Simulation summary

With harmonic transition-state theory on rev-vdW-DF2, we obtain for the elementary step *Al(CH3)3Br + *MoO2Br → *Al(CH3)2Br + *MoO2(CH3)Br on the Mo(110) surface (remark: this method missed its lab check on barriers; an adsorbate has partly split; a pose with a barely broken bond is lower; the path may rise further; only an estimate, as no saddle converged; a reactant or product has no intact minimum; further bonds break past the saddle) a base-10 logarithm of the per-site forward rate constant in s⁻¹ at 200 °C and unit coverages of 1.6, a base-10 logarithm of the per-site forward rate constant in s⁻¹ at 300 °C and unit coverages of 3.4 and a base-10 logarithm of the per-site forward rate constant in s⁻¹ at 400 °C and unit coverages of 4.6.